ordered Ga0.5Al0.5As [Pm, monoclinic], neutral gallium self-interstitial, 48-atom cell, μ_i = μ_i(pure element) by DFT (r2SCAN) => formation enthalpy 3.40 eV
UCoGa5 [P4/mmm, tetragonal], substitutional iridium on the cobalt site, site fraction 1/4 by DFT (r2SCAN) => substitutional energy -1.12 eV
Sr2UCuAgS5 [Cm, monoclinic] by DFT (PBEsol) => average distance d_avg from Cu to the 4 nearest atoms 2.316 Å, average distance d_avg from Ag to the 4 nearest atoms 2.493 Å
ordered Cd0.6Zn0.4S [Imm2, orthorhombic], (100) facet, 4.0 Å thick film by r2SCAN+D3(BJ) => surface energy per unit area 0.52 J/m²
Pb2SrCaTe4 [P2/m, monoclinic] by hybrid DFT (HSE06) => theoretical band-gap energy 2.07 eV
CaLaSi2 [Cmcm], (001) surface, 16.4 Å film by DFT (PBEsol) => work function Φ 3.80 eV
Ba2Zn2Al [C2/m, monoclinic], substitutional silver on the zinc site (9-fold site), site fraction 1/12 by vdW-DF-cx => D(E) averaged from about 0.4 eV below to about 0.4 eV above E_F 0.750 states/eV per atom
PtGeTe [P213], neutral Ge interstitial, 24-atom cell, from the pure elements by DFT (PBEsol) => formation enthalpy 3.33 eV
ZnInPS [R3m, rhombohedral], substitutional cadmium on the zinc site, site fraction 1/7 by r2SCAN+D3(BJ)-ATM => substitutional energy 0.08 eV
MoN [P63/mmc, hexagonal], substitutional gadolinium on the molybdenum site (site 1 of 2), site fraction 1/16 by PET-OMat-S (machine-learned potential) => substitutional energy -0.90 eV
NbRhAl2, (110) thin film, about 8 Å thick, orientation given in the ordered crystal's axes, with ruthenium in place of the outermost aluminum by HISS => theoretical band-gap energy 0.00 eV
Pt5Ni4 [C2/m, monoclinic] by mBEEF (remark: doubtful: it includes the strain energy of another functional's geometry) => formation enthalpy -0.14 eV/atom
NaLaOsH6 [F-43m, cubic], substitutional barium on the sodium site, site fraction 1/8 by MS-PBEl (remark: doubtful: the moment doesn't fit the electron count, so bands are partly filled on this k-mesh) => total magnetization of the cell 0.778 Bohr magnetons, maximum atom-resolved spin moment 0.040 Bohr magnetons
Zr4Nb4BiSb3 [Amm2] by DFT (r2SCAN) => formation enthalpy -0.54 eV/atom
SrAg4In8 [C2/m, monoclinic], neutral indium vacancy defect (14-fold site), 26-atom cell, μ_i = μ_i(pure element) by MS0 (remark: doubtful: it includes the strain energy of another functional's geometry) => formation enthalpy 0.55 eV
Sc6CN2, (100) film, about 14 Å thick (on the ordered crystal's own axes), with Al for the outermost Sc by hybrid DFT (HSE06) => work function Φ 4.10 eV
FeSeS [P213], (001) surface, 11.0 Å film by TASK => electron affinity χ 3.70 eV
Al3BNP3 [Cm, monoclinic], (010) facet, 3.5 Å thick film by HSE12 => theoretical smallest direct gap 3.428 eV
Ta2NbWC2 [P3m1, trigonal], (11-20) facet, 6.2 Å thick film by r2SCAN+SOC (remark: doubtful: it includes the strain energy of another functional's geometry) => surface energy per unit area 3.61 J/m²
ordered GaP0.6As0.4 [C2, monoclinic], (100) facet, 8.7 Å thick film by HSE06@PBE => electron affinity χ 3.55 eV
Zr4Ru [P-1, triclinic] by DFT (r2SCAN) => bulk modulus K 113 GPa
Mg2CdS2Se [Cmc21, orthorhombic], (010) facet, 10.7 Å thick film by SCAN (remark: doubtful: it includes the strain energy of another functional's geometry) => surface energy per unit area 0.54 J/m²
Pd3As2 [Ibam] by PET-MAD-S 1.6 (machine-learned potential) => frequency of the lowest Γ-point optical mode (negative values denote imaginary frequencies) 36.16 cm-1
MnBeTe2 [Cm, monoclinic] by DFT (r2SCAN) (remark: not the ground state) => harmonic average of the effective mass of holes over crystal directions 0.323 m₀, shear modulus (VRH average) 22.14 GPa, VRH-averaged elastic modulus E 57.75 GPa, maximum atom-resolved spin moment 4.567 Bohr magnetons, Hill-averaged Poisson ratio 0.304, longitudinal acoustic velocity (polycrystalline average) 4.007 km s⁻¹
KSrCaBiO5 [Imm2, orthorhombic] by r2SCAN+D4 (remark: doubtful: the cell and its end members may not have kept one structure) => energy relative to the composition-weighted average of KSr2BiO5 and KCa2BiO5 in their Immm forms 9.112 meV per atom
CaMnRhP2 [I-4m2, tetragonal], (100) facet, 7.9 Å thick film by PET-OMat-S (machine-learned potential) => surface energy per unit area 1.34 J/m²
TiNb2 [I4/mmm, tetragonal], (110) facet, 11.5 Å thick film by HSEsol (remark: doubtful: it includes the strain energy of another functional's geometry) => surface energy per unit area 2.21 J/m²
L12 Fe3Pt [Pm-3m, cubic] by HISS => D(E) averaged from about 0.4 eV below to about 0.4 eV above E_F 0.624 states/eV per atom, spin polarization P close to the Fermi level -72.91 %, maximum atom-resolved spin moment 3.329 Bohr magnetons; vs experimental value: ordered moment = 2.7 μB (Cu3Au type, for Fe, 4.2 K, atomically ordered)
GaTaO4 [Pna21], (010) surface, 13.9 Å film by EV93 => ionization potential 7.48 eV
Nb2RuIr3 [P2/m, monoclinic] by PET-OMat-S (machine-learned potential) => V/N 15.5 Å³/atom
Ti3Ga5 [Pmmm], W substituting for Ti (next to 8 Ga and 4 Ti), 1 in 12 by DFT (r2SCAN) => lattice parameter along the a axis 3.809 Å, lattice parameter b 3.993 Å, c-axis lattice parameter 8.091 Å, average distance from the dopant site to its 12 nearest neighbors 2.798 Å, volumetric strain based on volume per atom -0.425 %
In5GaP2Sb4 [Pmm2, orthorhombic], substitutional tin on the indium site (site 4 of 5), site fraction 1/10 by DFT (r2SCAN) => lattice parameter along the a axis 4.459 Å, lattice parameter b 4.448 Å, c-axis lattice parameter 18.83 Å, average distance from the dopant site to its 4 nearest neighbors 2.835 Å, volumetric strain based on volume per atom 1.075 %